Y3Al2Ge4 (space group C2/m, monoclinic)
functional: DFT (r2SCAN)
interband ε2 at 0.5 eV: 31
interband ε2 at 0.75 eV: 18
interband ε2 at 1 eV: 17
interband ε2 at 1.25 eV: 17
interband ε2 at 1.5 eV: 18
interband ε2 at 2 eV: 20

Ca2Pt4GaAl3 (space group P-4m2, tetragonal)
functional: DFT (r2SCAN)
interband ε2 at 3 eV: 7.0
interband ε2 at 5 eV: 5.7

La2AuAl6Si4 (space group R-3m, rhombohedral)
functional: DFT (r2SCAN)
interband ε2 at 0.5 eV: 13
interband ε2 at 0.75 eV: 24
interband ε2 at 1 eV: 17
interband ε2 at 1.25 eV: 12
interband ε2 at 1.5 eV: 13
interband ε2 at 2 eV: 17

Ca2ZnGa2 (space group C2/m, monoclinic)
functional: DFT (r2SCAN)
interband ε2 at 3 eV: 10
interband ε2 at 5 eV: 5.2

SrAg2In6 (space group P4/mmm, tetragonal)
functional: DFT (r2SCAN)
interband ε2 at 0.5 eV: 94
interband ε2 at 0.75 eV: 86
interband ε2 at 1 eV: 71
interband ε2 at 1.25 eV: 56
interband ε2 at 1.5 eV: 38
interband ε2 at 2 eV: 20

Y2RuZn6 (space group P-3m1, trigonal)
functional: DFT (r2SCAN)
interband ε2 at 0.5 eV: 56
interband ε2 at 0.75 eV: 43
interband ε2 at 1 eV: 39
interband ε2 at 1.25 eV: 29
interband ε2 at 1.5 eV: 25
interband ε2 at 2 eV: 26

MgPdSi (space group P21/c, monoclinic)
functional: DFT (r2SCAN)
interband ε2 at 3 eV: 14
interband ε2 at 5 eV: 6.4

V2WCr (space group P4/mmm, tetragonal)
functional: DFT (r2SCAN)
interband ε2 at 3 eV: 25
interband ε2 at 5 eV: 14

Y4ZnGa3 (space group P4/mmm)
functional: DFT (r2SCAN)
interband ε2 at 0.5 eV: 11
interband ε2 at 0.75 eV: 7.2
interband ε2 at 1 eV: 18
interband ε2 at 1.25 eV: 31
interband ε2 at 1.5 eV: 40
interband ε2 at 2 eV: 28

ScTa6Sn6 (space group P6/mmm, hexagonal)
functional: DFT (r2SCAN)
interband ε2 at 3 eV: 15
interband ε2 at 5 eV: 14

CaRu4P12 skutterudite
functional: DFT (r2SCAN)
interband ε2 at 3 eV: 16
interband ε2 at 5 eV: 16

La3Mg2Pt3In (space group Amm2)
functional: DFT (r2SCAN)
interband ε2 at 0.5 eV: 80
interband ε2 at 0.75 eV: 50
interband ε2 at 1 eV: 36
interband ε2 at 1.25 eV: 23
interband ε2 at 1.5 eV: 17
interband ε2 at 2 eV: 18

Sr2Ag3In4Ge (space group P-4m2, tetragonal)
functional: DFT (r2SCAN)
interband ε2 at 3 eV: 10
interband ε2 at 5 eV: 4.0

Mg4Ir2InSi (space group P-6m2, hexagonal)
functional: DFT (r2SCAN)
interband ε2 at 3 eV: 7.4
interband ε2 at 5 eV: 8.9

Y4CuZn2Al (space group R-3m, rhombohedral)
functional: DFT (r2SCAN)
interband ε2 at 0.5 eV: 37
interband ε2 at 0.75 eV: 15
interband ε2 at 1 eV: 10
interband ε2 at 1.25 eV: 14
interband ε2 at 1.5 eV: 19
interband ε2 at 2 eV: 17

Mg6Ag5In (space group Immm)
functional: DFT (r2SCAN)
interband ε2 at 0.5 eV: 74
interband ε2 at 0.75 eV: 36
interband ε2 at 1 eV: 21
interband ε2 at 1.25 eV: 23
interband ε2 at 1.5 eV: 32
interband ε2 at 2 eV: 22

MgNi2In (space group P63/mmc, hexagonal)
functional: DFT (r2SCAN)
interband ε2 at 3 eV: 9.9
interband ε2 at 5 eV: 7.4

Sr2IrAl (space group R3m, rhombohedral)
functional: r²SCAN+rVV10
interband ε2 at 0.5 eV: 70
interband ε2 at 0.75 eV: 36
interband ε2 at 1 eV: 13
interband ε2 at 1.25 eV: 8.4
interband ε2 at 1.5 eV: 6.3
interband ε2 at 2 eV: 12

SrPd5Te2 (space group Immm, orthorhombic)
functional: DFT (r2SCAN)
interband ε2 at 3 eV: 7.4
interband ε2 at 5 eV: 5.7

LaMg6Si2 (space group P4/mmm, tetragonal)
functional: DFT (r2SCAN)
interband ε2 at 0.5 eV: 61
interband ε2 at 0.75 eV: 59
interband ε2 at 1 eV: 53
interband ε2 at 1.25 eV: 43
interband ε2 at 1.5 eV: 34
interband ε2 at 2 eV: 29

Ni3Ga4 (space group Ia-3d, cubic)
functional: DFT (r2SCAN)
interband ε2 at 3 eV: 10
interband ε2 at 5 eV: 12

Y3Ir2Cu2Si4 (space group Immm)
functional: DFT (r2SCAN)
interband ε2 at 0.5 eV: 48
interband ε2 at 0.75 eV: 27
interband ε2 at 1 eV: 23
interband ε2 at 1.25 eV: 13
interband ε2 at 1.5 eV: 11
interband ε2 at 2 eV: 14

Ta3Ga2 (space group P4/mbm, tetragonal)
functional: DFT (r2SCAN)
interband ε2 at 3 eV: 15
interband ε2 at 5 eV: 11

La2MgRh4P3 (space group P-4m2)
functional: DFT (r2SCAN)
interband ε2 at 3 eV: 15
interband ε2 at 5 eV: 8.2